* Y2Ge2O7 (C2/m): HSE06 shortest Ge nearest-neighbour distance 1.745 Å, largest Ge–ligand distance in the first coordination shell 1.749 Å
* CuAgGeS2Te (Cm): r2SCAN shortest Ge nearest-neighbour distance 2.211 Å, largest Ge–ligand distance in the first coordination shell 2.240 Å
* monoclinic SnGe3Se3Te (Pm): r²SCAN+rVV10 shortest Ge nearest-neighbour distance 2.542 Å, largest Ge–ligand distance in the first coordination shell 2.765 Å